Simulation summary

| crystal | symmetry | method | remark | energy of formation [eV/atom] | measured |
|---|---|---|---|---|---|
| cubic BaCl2 | - | RPA@r2SCAN | - | -2.94 | BaCl2 (C23, Pnma): formation enthalpy = -859.8 kJ/mol (298 K) |
| Ge2N2O | I4/mmm | DFT (PBEsol) | - | -0.39 | - |
| Zr3Sb (zirconium antimonide) | Pm-3m | rSCAN | - | -0.47 | - |
| CsAg3Br4 | Pm-3m | DFT-LDA | - | -0.56 | - |
| AlPS2Te2 | P1 | DFT-LDA | doubtful: it includes the strain energy of another functional's geometry | -0.29 | - |
| Ba5Sb4O15 | P-3m1 | r2SCAN meta-GGA | - | -2.28 | - |
| CuHg2GaTeS3 | P1 | r2SCAN meta-GGA | - | -0.40 | - |
| YWN3 (yttrium tungsten nitride) | Cmcm | PET-OMAD-S+D3(BJ) (machine-learned potential) | - | -1.15 | - |
| Cs3AuCl2 (cesium gold chloride) | I4/mmm | r2SCAN+rVV10 | - | -1.61 | - |
| WNiB (tungsten nickel boride) | Cmcm | optB88-vdW | - | -0.25 | - |
| Pd2Si | Fm-3m | rev-vdW-DF2 | - | -0.53 | Pd2Si (P-62m): formation enthalpy = -240.2 kJ/mol |
| W-Ru-Ag compound WRu2Ag | Cmcm | r2SCAN+SOC | - | 0.38 | - |
| Na2LiAu3C6 (sodium lithium gold carbide) | R32 | SevenNet-l3i5+D3(BJ) (machine-learned potential) | - | 0.31 | - |
| Be4Se3O | P-43m | SevenNet-0 (machine-learned potential) | - | -1.04 | - |
| Rh-Co-Al compound Rh2CoAl3 | P-3m1 | DFT (PBEsol) | - | -0.91 | - |
| Al5P3Sb2 | R3m | PET-MAD-S 1.6 (machine-learned potential) | - | -0.47 | - |
| LiFeF6 | P312 | BLYP | doubtful: it includes the strain energy of another functional's geometry | -2.21 | - |
| W2SnS5Te | Cm | r2SCAN meta-GGA | doubtful: it includes the strain energy of another functional's geometry | -0.46 | - |
| InGa4PSb4 | I-4 | PET-MAD-S 1.6 (machine-learned potential) | - | -0.25 | - |
| Li2MgZnAs2 (lithium magnesium zinc arsenide) | P-4m2 | DFT (PBEsol) | - | -0.60 | - |
| Mg2PdSi2 (magnesium palladium silicide) | P4/mbm | r2SCAN+SOC | - | -0.36 | - |
| Ga4AlP3NSb | Cm | r2SCAN+SOC | doubtful: it includes the strain energy of another functional's geometry | -0.38 | - |
| Ca-Ru-Ga compound Ca2RuGa3 | R-3m | PET-OMat-S (machine-learned potential) | - | -0.41 | - |
| Ge7S2SeTe4 | R3m | r2SCAN meta-GGA | - | -0.06 | - |